(100) tetragonal RbCaCl$_3$ surface [P4/mbm], 3.7-Å-thick slab | DFT (r2SCAN) | ionization energy: 6.9 eV
(11$\bar{2}$0) rhombohedral RbScTe$_2$ surface [R$\bar{3}$m], 10.6-Å-thick slab | DFT-PBEsol | ionization energy: 4.1 eV
CsCaBr3 [Cmcm], (100) surface, 8.6 Å film | hybrid DFT (HSE06) | ionization energy: 6.6 eV
AuAlS2 [R-3m], (11-20) surface, 12.3 Å film | WC | ionization energy: 5.9 eV
(010) monoclinic SrZrPdTe$_3$ surface [P2$_1$/m], 8.2-Å-thick slab | DFT (LDA) | ionization energy: 4.6 eV
(11$\bar{2}$0) rhombohedral InAl$_2$BAs$_4$ surface [R3m], 9.8-Å-thick slab | DFT (r2SCAN) | ionization energy: 5.0 eV
(10$\bar{1}$1) rhombohedral Y$_2$Se$_3$ surface [R$\bar{3}$c], 5.9-Å-thick slab | hybrid DFT (HSE06) | ionization energy: 5.8 eV
(010) orthorhombic MgCd$_2$SSe$_2$ surface [Imm2], 12.6-Å-thick slab | DFT-PBEsol | ionization energy: 6.1 eV
(11$\bar{2}$0) hexagonal Lu$_2$O$_2$Se surface [P6$_3$/mmc], 7.4-Å-thick slab | hybrid DFT (HSE06) | ionization energy: 5.6 eV
trigonal Mg$_2$VI$_6$ [P$\bar{3}$1m], 2D form, 2 monolayers | HSE12 | ionization energy: 6.9 eV
ZrS$_2$, substitutional Se impurity at the S site in a sheet, 5.56% Se substitution | DFT (r2SCAN) | ionization energy: 6.8 eV
YTlGeBr$_6$, film with its surfaces parallel to the (11$\bar{2}$0) planes, thickness ≈ 14 Å, indices referred to the ordered cell | DFT (r2SCAN) | ionization energy: 6.7 eV
(10$\bar{1}$1) hexagonal Gd$_2$O$_2$S surface, 11.8-Å-thick slab | hybrid DFT (HSE06) | ionization energy: 2.4 eV
MgC$_2$, film with its surfaces parallel to the (110) planes, t ≈ 14 Å, outermost C atoms replaced with Ge | DFT (LDA) | ionization energy: 5.5 eV
(110) orthorhombic TlPS$_3$ surface [Immm], 5.1-Å-thick slab | HISS | ionization energy: 6.7 eV
(100) orthorhombic ordered K$_{0.2}$Na$_{0.8}$I surface [Immm], 4.6-Å-thick slab | hybrid DFT (HSE06) | ionization energy: 6.4 eV
(010) orthorhombic Sc$_2$S$_2$Te surface [Immm], 10.1-Å-thick slab | HISS | ionization energy: 6.3 eV
Al2S2Se [C2/m], sheet, 2 layers | r²SCAN+D3(BJ) | ionization energy: 6.2 eV
lithium aluminum selenide (1 1 0) surface [I-42d, no. 122], film thickness 10.3 Å | DFT (LDA) | ionization energy: 6.3 eV
Ca2ZrO4 [Pbam], (010) surface, 4.9 Å film | HSEsol | ionization energy: 5.8 eV
ilmenite SnTiO$_3$, 2D form, 2 monolayers | hybrid DFT (HSE06) | ionization energy: 5.1 eV
(11$\bar{2}$0) rhombohedral MgBiO$_3$ surface [R$\bar{3}$], 5.6-Å-thick slab | MS0 | ionization energy: 6.7 eV
rhombohedral Ca$_2$SCl$_2$ [R$\bar{3}$m], 2D form, 3 monolayers | sX-LDA | ionization energy: 7.7 eV
NaBeSb [P63/mmc], (11-20) surface, 8.3 Å film | hybrid DFT (HSE06) | ionization energy: 4.9 eV